CaSr3S4 (P4/mmm), +1.5% biaxial strain in the (100) plane by PBEsol (remark: without LO-TO splitting) => ω_max(Γ) 265 1/cm
ordered Hf0.2Ti0.8S2 (C2/m), (001) in-plane biaxial strain of +1.6% by rVV10 (remark: without LO-TO splitting) => ω_max(Γ) 345 1/cm
TiSnPtS6 (P3m1), on the lattice of TiSnPtSe6 by rVV10 (remark: without LO-TO splitting) => ω_max(Γ) 314 1/cm
PdCo8 (I4/mmm), (001) in-plane biaxial strain of +3% by r2SCAN (remark: without LO-TO splitting) => ω_max(Γ) 250 1/cm